Task: estimate the r2SCAN on PBEsol geometries result for B atoms dispersed at random in the lattice interstices of RuAl (ruthenium aluminide) in Pm-3m (11.8 defects per 100 lattice sites).
Answer: DOS at EF 0.21 states/(eV atom)